Calculated properties

Task: estimate the DFT (r2SCAN) result for an antimony-for-tin substitution (SbSn) in SnSi3 in R3m (1 in 7).
Answer: substitution energy 0.56 eV

Q: What does LAK give for a (10-10)-oriented surface of low quartz (silicon(IV) oxide) (10.0 Å film)?
A: The electron affinity is 3.66 eV.
When SiO2 (phase not stated) is measured, the electron affinity is 0.9 eV.

Q: What does PET-OMat-S (machine-learned potential) give for the (010) surface of NbW3 in Cmmm (6.8 Å film)?
A: The surface energy is 3.00 J/m².

Task: estimate the DFT-PBE result for a (11-20)-oriented surface of Nb2WCN2 in P3m1 (5.9 Å film).
Answer: mean distance to the nearest neighbour 2.100 Å, distance between the film's outermost nuclei 4.340 Å and shortest distance between two atoms 2.014 Å

Q: What does DFT (r2SCAN) give for lanthanum monotelluride in I4/mmm?
A: The lattice constant a is 4.592 Å, the lattice constant c is 6.493 Å, the density is 6.463 g/cm³, the mean distance to the nearest neighbour is 3.247 Å and the mean distance from Te to its 6 nearest neighbours is 3.247 Å.
In experiments on LaTe (cubic, Fm-3m), the density is 6.68 g/cm³ (theoretical density).

Q: What does TPSS give for a tungsten-for-molybdenum substitution (WMo) in MoGeSi in I4mm (1 in 9) (remark: doubtful: it includes the strain energy of another functional's geometry)?
A: The substitution energy is 0.55 eV.

Q: What does DFT (r2SCAN) give for a (010)-oriented surface of TaNb2N3 in Amm2 (8.9 Å film)?
A: The surface energy is 3.29 J/m².

Q: What does DFT (LDA) give for an indium-for-silicon substitution (InSi) in γ-dinickel orthosilicate (1 in 4) (remark: doubtful: the moment doesn't fit the electron count, so bands are partly filled on this k-mesh)?
A: The net spin moment of the cell is 15.12 μB and the largest spin moment on one atom is 1.515 μB.

Task: estimate the DFT-PBEsol result for ScCu3In2O6 in C2/m.
Answer: lowest optical phonon at the zone centre (negative if imaginary) 53.97 cm⁻¹

Task: estimate the HSE06+D3(BJ)-ATM result for a 2D form of W3TeSe5 (remark: doubtful: it includes the strain energy of another functional's geometry).
Answer: energy of mixing from WTe2 and WSe2 as such sheets 7.581 meV/atom

Task: estimate the DFT-PBE result for a fluorine-for-oxygen substitution (FO) (site 3 of 4) in caesium hydrogen sulphate in P2_1/c (1 in 16).
Answer: mean distance from the doped site to its 2 nearest neighbours 1.723 Å and change in volume per atom 6.090 %

Task: estimate the HSEsol result for a (10-10)-oriented surface of lonsdaleite (carbon) in P6_3/mmc (4.3 Å film, hydrogen-capped).
Answer: electron affinity 0.85 eV

Task: estimate the HSE06@PBE result for Si3GeO8 in P1.
Answer: computed widest gap near the Fermi level 6.953 eV and computed gap between filled and empty levels 6.953 eV

Task: estimate the DFT (r2SCAN) result for Hf3ZrO8 in P1 (remark: doubtful: it includes the strain energy of another functional's geometry).
Answer: energy of mixing from HfO2 and ZrO2 in the P21/c structure 0.918 meV/atom

Q: What does DFT-PBEsol give for a neutral vacant germanium site (VGe) in GeSiO4 in P-42_1m (24-atom cell) (remark: doubtful: the moment doesn't fit the electron count, so bands are partly filled on this k-mesh)?
A: The net spin moment of the cell is 3.656 μB and the largest spin moment on one atom is 0.341 μB.

Task: estimate the PBE+U result for Ba2Ca2HfTi3O12 in P-4 (remark: doubtful).
Answer: electron effective mass 0.83 electron masses